Q: What does r2SCAN+U shifted to the HSE06 gap give for Ce2NCl2F (Ibam, orthorhombic)?
A: The refractive index n_a at 589 nm is 2.01, the index of refraction for b-polarized light (589 nm) is 2.02 and the index of refraction along c at a wavelength of 589 nm is 2.08.